{"compound": "CoNiSi4", "space_group": "R-3m, #166", "system": "gallium at the silicon position (4-fold site), site fraction 1/16", "method": "PBEsol", "density of states within about 0.4 eV of the Fermi level [states/eV per atom]": 0.219}
{"compound": "Ta3WMo2", "space_group": "Amm2, #38", "method": "PBE", "density of states within about 0.4 eV of the Fermi level [states/eV per atom]": 0.696}
{"compound": "Sc3InN4", "space_group": "R-3m", "system": "(11-20) surface, 4.8 Å film", "method": "PBE", "remark": "doubtful: it includes the strain energy of another functional's geometry", "surface energy [J/m2]": 2.6}
{"compound": "sinoite (Si2N2O)", "system": "(110) slab, 9.4 Å thick layer", "method": "PBE", "surface energy [J/m2]": 1.8}
{"compound": "InGaNSb", "space_group": "R3m, #160", "method": "PW91", "energy of formation [eV/atom]": 0.1}
{"compound": "Te5Se", "space_group": "C2, #5", "method": "PET-OMat-S+D3(BJ) (machine-learned potential)", "energy of mixing from Se and Te in the P3121 structure [meV/atom]": -8.606}
{"compound": "Hg2ZnTe3(010) surface", "space_group": "Imm2, #44", "system": "13.8 Å thick layer", "method": "r²SCAN+rVV10", "electron affinity [eV]": 4.3}
{"compound": "MnWO4", "space_group": "P2/c", "system": "(001) surface, 5.0 Å film", "method": "PBEsol", "surface energy [J/m2]": 0.9}